First-principles data

[GGA-PBEsol] intermetallic MgTaCu4 in F-43m, No. 216, under biaxial strain of +0.75% in the (001) plane: electronic DOS in a window of about ±0.2 eV centered on the Fermi energy = 0.707 states/eV per atom, E_strain = 0.926 meV atom⁻¹, mean biaxial stress (tension positive) = 1.563 GPa
[r2SCAN+SOC] zirconium vanadium sulfide ZrV2S in Cmcm, No. 63, cell parameters taken from ZrTi2S: electronic DOS in a window of about ±0.2 eV centered on the Fermi energy = 0.564 states/eV per atom
[rVV10] Ba3BiAs4 in Immm: lowest zone-center optical phonon frequency (negative if imaginary) = 42.10 cm^-1
[GGA-PBEsol] ZrPtGe2 in P4/nmm, at 2 GPa: electronic DOS in a window of about ±0.2 eV centered on the Fermi energy = 0.472 states/eV per atom
[MS2] Li2SiSeO6 in R3, No. 146, cell parameters taken from Li2SiTeO6: me* = 0.71 m_0
[PET-OMat-S (machine-learned potential)] strontium cobalt phosphide SrCo4P3 in P4/mmm, No. 123: Hill shear modulus = 66.40 GPa, VRH Young's modulus = 165.3 GPa, elastic constant C11 = 241.7 GPa, elastic constant C12 = 76.88 GPa, elastic constant C13 = 63.05 GPa, elastic constant C33 = 129.6 GPa
[r²SCAN] niobium sulfide NbS in P-6m2, No. 187, under biaxial strain of +0.75% in the (0001) plane: relative change in the (0001) interplanar spacing = -0.478 %
[EAM (force field)] intermetallic Ni2AgCu4 in Imm2, No. 44: K0 = 123 GPa
[GGA-PBEsol] intermetallic FeMn2Ni in P2/m, No. 10 (remark: doubtful): volume per atom = 10.6 A^3/atom
[PET-OMAD-S (machine-learned potential)] intermetallic Ti5Nb4Ir in P4/mmm, No. 123, cell parameters taken from Ti5Mo4Ir: elastic constant C44 = 21.11 GPa, Voigt-Reuss-Hill Poisson ratio ν_VRH = 0.444
[HSE] platinum gold oxide PtAuO2 in P2/m, No. 10: electronic DOS in a window of about ±0.2 eV centered on the Fermi energy = 0.083 states/eV per atom
[r²SCAN] calcium yttrium chromium oxide Ca3YCr4O12 in Pm, No. 6: largest single-site spin moment (m_max) = 2.390 μB